Computed values

[PET-MAD-S 1.6+D3(BJ) (machine-learned potential)] ordered Cs3.5Rb0.5PbCl6 (space group R32): G_Hill = 8.88 GPa, isotropic Young's modulus in the Voigt–Reuss–Hill (VRH) scheme = 22.50 GPa, highest Γ-point phonon frequency of the simulation cell = 204.7 cm^-1, mixing energy relative to Cs4PbCl6 and Rb4PbCl6 in the R-3c structure = -3.547 meV/atom, Poisson's ratio νH in the Hill approximation = 0.266, longitudinal wave velocity of the polycrystalline aggregate = 2.708 km/s
[rigid-ion Morse (force field)] Sc4Zr2TiO12 (space group R-3): G_Hill = 109.5 GPa, isotropic Young's modulus in the Voigt–Reuss–Hill (VRH) scheme = 282.0 GPa, C11 = 388.8 GPa, C12 = 160.5 GPa, C13 = 157.1 GPa, C33 = 286.8 GPa
[PET-MAD-S 1.6 (machine-learned potential)] GaAlNP (space group P3m1): G_Hill = 63.80 GPa, isotropic Young's modulus in the Voigt–Reuss–Hill (VRH) scheme = 162.1 GPa, C11 = 194.2 GPa, C12 = 68.72 GPa, C13 = 69.21 GPa, C33 = 267.5 GPa
[MACE-MPA-0 (machine-learned potential)] Zr2TiSiO8 (space group I-4m2): G_Hill = 71.31 GPa, isotropic Young's modulus in the Voigt–Reuss–Hill (VRH) scheme = 190.6 GPa, C11 = 332.6 GPa, C12 = 71.87 GPa, C13 = 137.6 GPa, C33 = 424.2 GPa
[PET-OMat-S (machine-learned potential)] copper tin nitride Cu4SnN4 (space group P-43m): G_Hill = 51.61 GPa, isotropic Young's modulus in the Voigt–Reuss–Hill (VRH) scheme = 138.1 GPa, C11 = 211.9 GPa, C12 = 106.3 GPa, C44 = 50.84 GPa, Poisson's ratio νH in the Hill approximation = 0.337
[SevenNet-0 (machine-learned potential)] Li4TaBiNb2O12 (space group R3): G_Hill = 56.47 GPa, isotropic Young's modulus in the Voigt–Reuss–Hill (VRH) scheme = 141.4 GPa, C11 = 162.2 GPa, C12 = 52.79 GPa, C13 = 60.59 GPa, C33 = 185.7 GPa
[MACE-MPA-0 (machine-learned potential)] intermetallic Mn3Pd2Au (space group Cmmm) (remark: doubtful: it relaxed to a cell whose proportions differ from the given one's by over 8%): G_Hill = 31.14 GPa, isotropic Young's modulus in the Voigt–Reuss–Hill (VRH) scheme = 86.78 GPa
[SevenNet-0 (machine-learned potential)] intermetallic Co3Al8 (space group C2/m): G_Hill = 28.35 GPa, isotropic Young's modulus in the Voigt–Reuss–Hill (VRH) scheme = 79.06 GPa, Poisson's ratio νH in the Hill approximation = 0.395, longitudinal wave velocity of the polycrystalline aggregate = 6.059 km/s, transverse wave speed cT in a polycrystalline solid = 2.529 km/s, Debye temperature from elastic constants = 358.8 K
[PBE+D3(BJ)] calcium magnesium iodide CaMg2I6 (space group C2/m): G_Hill = 9.45 GPa, isotropic Young's modulus in the Voigt–Reuss–Hill (VRH) scheme = 23.73 GPa, Poisson's ratio νH in the Hill approximation = 0.256
[PET-OMAD-S (machine-learned potential)] CdHg3S4 (space group P-43m): G_Hill = 14.79 GPa, isotropic Young's modulus in the Voigt–Reuss–Hill (VRH) scheme = 40.95 GPa, mixing energy relative to HgS and CdS in the F-43m structure = 2.313 meV/atom, Poisson's ratio νH in the Hill approximation = 0.384, longitudinal wave velocity of the polycrystalline aggregate = 3.365 km/s, transverse wave speed cT in a polycrystalline solid = 1.459 km/s
[rigid-ion Morse (force field)] MgZnGe2O6 (space group R3): G_Hill = 89.70 GPa, isotropic Young's modulus in the Voigt–Reuss–Hill (VRH) scheme = 232.4 GPa, C11 = 383.4 GPa, C12 = 147.9 GPa, C13 = 88.81 GPa, C33 = 309.1 GPa
[MEAM (force field)] intermetallic MnFe6 (space group C2/m): G_Hill = 43.06 GPa, isotropic Young's modulus in the Voigt–Reuss–Hill (VRH) scheme = 118.8 GPa, Poisson's ratio νH in the Hill approximation = 0.379, longitudinal wave velocity of the polycrystalline aggregate = 5.325 km/s, transverse wave speed cT in a polycrystalline solid = 2.350 km/s, Debye temperature from elastic constants = 346.2 K
[r2SCAN meta-GGA] ordered CuAl0.5In0.5Se2 (space group I-4): G_Hill = 26.80 GPa, isotropic Young's modulus in the Voigt–Reuss–Hill (VRH) scheme = 70.84 GPa, mixing energy relative to CuInSe2 and CuAlSe2 in the I-42d structure = 4.021 meV/atom, Poisson's ratio νH in the Hill approximation = 0.322, longitudinal wave velocity of the polycrystalline aggregate = 4.399 km/s, transverse wave speed cT in a polycrystalline solid = 2.256 km/s
[MACE-MPA-0 (machine-learned potential)] ordered TiSi0.5Ge0.5 (space group C2/m) (remark: doubtful): G_Hill = 36.48 GPa, isotropic Young's modulus in the Voigt–Reuss–Hill (VRH) scheme = 99.19 GPa, Poisson's ratio νH in the Hill approximation = 0.360
[DFT (PBE)] Li2TaNbO6 (space group R3): G_Hill = 69.59 GPa, isotropic Young's modulus in the Voigt–Reuss–Hill (VRH) scheme = 173.3 GPa, mixing energy relative to LiTaO3 and LiNbO3 in the R3c structure = 2.263 meV/atom, Poisson's ratio νH in the Hill approximation = 0.245, longitudinal wave velocity of the polycrystalline aggregate = 5.923 km/s, transverse wave speed cT in a polycrystalline solid = 3.442 km/s
[SevenNet-l3i5 (machine-learned potential)] intermetallic FeCu3 (space group P4/mmm): G_Hill = 46.85 GPa, isotropic Young's modulus in the Voigt–Reuss–Hill (VRH) scheme = 129.7 GPa, C11 = 291.2 GPa, C12 = 113.9 GPa, C13 = 153.6 GPa, C33 = 247.3 GPa
[MACE-MPA-0 (machine-learned potential)] BNbS4 (space group I41/amd): G_Hill = 34.64 GPa, isotropic Young's modulus in the Voigt–Reuss–Hill (VRH) scheme = 92.83 GPa, C11 = 133.9 GPa, C12 = 48.01 GPa, C13 = 73.70 GPa, C33 = 276.1 GPa
[MACE-MPA-0+D3(BJ) (machine-learned potential)] Hg2Mg5ZnS4Te4 (space group P1): G_Hill = 11.08 GPa, isotropic Young's modulus in the Voigt–Reuss–Hill (VRH) scheme = 30.42 GPa, highest Γ-point phonon frequency of the simulation cell = 339.4 cm^-1, mixing energy relative to HgZn3S2Te2 and HgMg3S2Te2 in the Cm structure = 14.70 meV/atom, Poisson's ratio νH in the Hill approximation = 0.373, longitudinal wave velocity of the polycrystalline aggregate = 3.443 km/s
[MACE-MPA-0 (machine-learned potential)] sodium barium strontium phosphide Na3Ba2SrP3 (space group Amm2): G_Hill = 23.20 GPa, isotropic Young's modulus in the Voigt–Reuss–Hill (VRH) scheme = 57.65 GPa, highest Γ-point phonon frequency of the simulation cell = 212.9 cm^-1, mixing energy relative to NaSrP and NaBaP in the P-62m structure = 2.172 meV/atom, Poisson's ratio νH in the Hill approximation = 0.242, longitudinal wave velocity of the polycrystalline aggregate = 4.413 km/s
[PET-OMAD-S (machine-learned potential)] ordered Pt2Si0.25Ge0.75 (space group P4/mmm): G_Hill = 55.13 GPa, isotropic Young's modulus in the Voigt–Reuss–Hill (VRH) scheme = 151.2 GPa, highest Γ-point phonon frequency of the simulation cell = 355.9 cm^-1, Poisson's ratio νH in the Hill approximation = 0.371, longitudinal wave velocity of the polycrystalline aggregate = 4.169 km/s, transverse wave speed cT in a polycrystalline solid = 1.885 km/s
[PET-OMat-S+D3(BJ) (machine-learned potential)] ordered InAs0.25Sb0.5P0.25 (space group Pm): G_Hill = 20.24 GPa, isotropic Young's modulus in the Voigt–Reuss–Hill (VRH) scheme = 53.31 GPa, highest Γ-point phonon frequency of the simulation cell = 285.5 cm^-1, mixing energy relative to In4AsSb3 and In4AsP3 in the Amm2 structure = 28.71 meV/atom, Poisson's ratio νH in the Hill approximation = 0.317, Vickers hardness (empirical model) = 3.056 GPa
[PET-OMat-S (machine-learned potential)] cesium magnesium titanium bromide Cs2MgTiBr6 (space group P-3m1): G_Hill = 4.53 GPa, isotropic Young's modulus in the Voigt–Reuss–Hill (VRH) scheme = 12.07 GPa, highest Γ-point phonon frequency of the simulation cell = 265.1 cm^-1, Poisson's ratio νH in the Hill approximation = 0.332, longitudinal wave velocity of the polycrystalline aggregate = 2.153 km/s, transverse wave speed cT in a polycrystalline solid = 1.079 km/s
[PET-MAD-S 1.6 (machine-learned potential)] ordered Si0.875Ge0.125 (space group P-43m): G_Hill = 54.11 GPa, isotropic Young's modulus in the Voigt–Reuss–Hill (VRH) scheme = 133.9 GPa, enthalpy of mixing ΔH_mix with respect to pure Fd-3m germanium and Fd-3m silicon = 0.623 meV/atom, Poisson's ratio νH in the Hill approximation = 0.237, Vickers hardness (empirical model) = 8.171 GPa, longitudinal wave velocity of the polycrystalline aggregate = 7.581 km/s
[DFT (PBEsol)] ordered Mg3Sb1.5As0.5 (space group R-3m): G_Hill = 24.14 GPa, isotropic Young's modulus in the Voigt–Reuss–Hill (VRH) scheme = 61.07 GPa, highest Γ-point phonon frequency of the simulation cell = 315.7 cm^-1, Poisson's ratio νH in the Hill approximation = 0.265, longitudinal wave velocity of the polycrystalline aggregate = 4.606 km/s, transverse wave speed cT in a polycrystalline solid = 2.604 km/s